Computed values

r2SCAN+rVV10 run on ScF3(100) at its fivefold site, reaction Sc* + 3 F* + Ga(NMe2)3(g) → Sc vacancy + ScF2(NMe2)(g) + GaF(NMe2)2(g) at a top Sc atom (originally bonded to 5 F), 1.62 nm² cell (remark: this method missed its lab check on which materials etch; the vacancy's form may be peculiar to r2SCAN+rVV10) finished: overall ΔE per removed atom = 5.89 eV
r2SCAN+rVV10 run on 180° domain wall on the (21-30) plane in wurtzite CdS, IDB* wall with one kink per 2.5 unit cells, moving by kink propagation finished: mean bond length d_av of Cd away from the domain wall = 2.534 Å, mean bond distance around Cd atoms at the domain wall = 2.535 Å, d_mean(Cd) at the domain-wall-motion transition state = 2.530 Å
HSE06 on r2SCAN geometries run on non-crystalline Ga-Zn oxide of metal composition Ga:Zn = 1:5, Zn atom (neighbours O at 1.89, 1.91 and 1.92 Å; H at 1.83 Å; nearest metal Zn at 2.69 Å; 1.83 Å from the defect) at interstitial H (charge 0; as H on metal; nearest metals Zn at 1.8 Å, Zn at 1.8 Å, Zn at 2.6 Å, Zn at 2.7 Å and Zn at 3.1 Å) (remark: a learned potential made the glass; the structure isn't a minimum in HSE06; the isotropic part lacks core polarization; this form is never the stable one in HSE06) finished: ⁶⁷Zn Fermi contact coupling constant = -43.0 MHz, ⁶⁷Zn hyperfine tensor eigenvalue closest to zero = -28.3 MHz, principal ⁶⁷Zn HFCC (middle in magnitude) = -48.2 MHz, principal ⁶⁷Zn HFCC (largest in magnitude) = -52.6 MHz
r2SCAN + a Boltzmann size-effect model run on MgIn3 (space group Pm-3m), (110)-oriented single crystal, current in the (110) plane at 90° to [001], completely diffuse boundary scattering at the surfaces (remark: not checked against measurements; its bulk resistivity comes from a calculation that missed its lab check) finished: thin-film resistivity at 295 K and 5 nm thickness = 17.7 micro-ohm cm, thin-film resistivity at 295 K and 10 nm thickness = 13.0 micro-ohm cm, thin-film resistivity at 295 K and 20 nm thickness = 10.4 micro-ohm cm
r2SCAN on r2SCAN+rVV10 geometries run on clean (-111)-oriented monoclinic HfO2 surface, S atom (bonded to 2 H, and to Hf of the surface; donating an H bond to O) of intact adsorbed H2S, adsorption density 0.76 nm⁻² (remark: at best metastable, as a reacted form is lower) finished: net Bader charge of the sulfur atom in the ground state = -0.15 e, QTAIM charge of S in the presence of the core hole, including the hole's charge = -0.13 e, adsorbate Bader electron gain in the core-hole state (overstates charge transfer) = 0.26
r²SCAN run on amorphous InGaZnO4 of low density (5.24 g/cm³), In atom (bonded to 5 O; 3.14 Å from the defect) at interstitial H (charge +1; as a hydroxyl; nearest metals In at 2.6 Å, In at 2.6 Å, In at 2.9 Å, Ga at 3.1 Å and In at 3.1 Å) (remark: such values missed their lab check, which had only other elements; a learned potential made the glass) finished: ¹¹⁵In quadrupolar coupling constant C_Q = 222 MHz, EFG tensor asymmetry = 0.88
DLPNO-CCSD(T)/CBS//B3LYP-D4 plus ωB97M-V/SMD solvation run on formation of [SiH3(BH3)]⁻ and SiH2(OH)2 from [SiH2(BH3)(SiH2OH)]⁻ and H2O in aqueous solution, un-ionized molecules at 1 M in pure water, without explicit solvation (remark: checked against only a few measurements) finished: ΔG_rxn at 25 °C = -109.3 kJ mol⁻¹
ωB97M-V//ωB97X-D3(BJ) run on gas-phase dissociative electron attachment e⁻ + SnMe3(NEt2) → SnMe2(NEt2)⁻ + CH3 (remark: not checked against measurements) finished: 0 K thermochemical threshold energy = 1.16 eV
r2SCAN + T-matrix and Boltzmann transport run on zinc-blende GaP (space group F-43m), Sb on P's site, neutral, 1e20 defects/cm³ (remark: this method missed its lab check) finished: reduction in lattice thermal conductivity at 300 K = 60 %, defect-induced thermal resistivity at 300 K = 14 m K/kW
B2GP-PLYP-D3(BJ)//ωB97X-D3(BJ) run on gas-phase dissociative ionization e⁻ + SiMe3(NHtBu) → SiMe3⁺ + NHtBu + 2 e⁻ (remark: not checked against measurements) finished: 0 K thermochemical threshold energy = 10.50 eV
scalar-relativistic PBE0 run on pair of neutral Ne and Ca atoms in vacuum, energies in the center-of-mass system, collision at zero impact parameter, lowest state found (remark: not checked against measurements) finished: turning-point distance for a collision energy of 1 eV = 1.986 Å, turning-point distance for a collision energy of 3 eV = 1.694 Å, turning-point distance for a collision energy of 10 eV = 1.408 Å, turning-point distance for a collision energy of 30 eV = 1.134 Å, turning-point distance for a collision energy of 100 eV = 0.815 Å, turning-point distance for a collision energy of 300 eV = 0.593 Å
r²SCAN run on cubic diamond (C), (Al_C + H_i) complex, in the q = 0 charge state (remark: such values missed their lab check) finished: average change in carbon 1s binding energy from its perfect-crystal value for 2 atoms 2.6 Å from the defect center (initial-state approximation) = 0.15 eV, initial-state C 1s BE shift vs. pristine bulk (one atom, 2.7 Å from defect center) = 0.15 eV, average change in carbon 1s binding energy from its perfect-crystal value for 2 atoms 2.9 Å from the defect center (initial-state approximation) = 0.15 eV, initial-state C 1s BE shift vs. pristine bulk (one atom, 3.1 Å from defect center) = 0.11 eV, initial-state C 1s BE shift vs. pristine bulk (one atom, 3.4 Å from defect center) = 0.20 eV, initial-state C 1s BE shift vs. pristine bulk (one atom, 3.7 Å from defect center) = 0.25 eV
optB88-vdW//PBE0-D3(BJ) run on gas-phase reaction TiI4 → TiI3 + I (remark: not checked against measurements) finished: reaction enthalpy at 298 K = 275.5 kJ mol⁻¹
r2SCAN+rVV10 run on ClF3 adsorbed on α-cristobalite SiO2(101) with 2.4 OSiMe3 and 2.4 OH per nm², coverage 0.61 per nm², intact (remark: distant slab atoms move, so it may depend on the cell's size; one of several forms of this termination; at best metastable, as a reacted form is lower in r2SCAN+rVV10) finished: energy cost of deforming the surface to its adsorbed geometry = 0.15 eV, adsorbate preparation energy = 0.05 eV, adsorbate-slab interaction energy, excluding deformation energies = -0.91 eV, E_ads,nl (nonlocal dispersion part of the adsorption energy) = -0.29 eV, ΔE_ZPE on adsorption = 0.02 eV, ω_max of the adsorbate (harmonic) = 707 cm^-1
r²SCAN run on β-Si3N4, (Mg_Si + V_N) complex, charge +1, Cs symmetry, atom: the defect's Mg, with 3 N as neighbours finished: Einstein frequency along the stiffest axis (all other atoms fixed) = 519 cm^-1, Einstein wavenumber along the intermediate principal axis (all other atoms fixed) = 474 cm^-1, Einstein wavenumber along the softest principal axis (all other atoms fixed) = 203 cm^-1
r2SCAN+rVV10 run on H-terminated Si(110) except at the reaction site, reaction Sb(CH3)3(g) → Sb(CH3)2* + CH3* (dissociative adsorption) at two bonded surface atoms (bare Si and bare Si), 1.25 nm² surface cell finished: interatomic distance of the newly created Sb-Si bond in the reaction product = 2.66 Å, interatomic distance of the newly created C-Si bond in the reaction product = 1.89 Å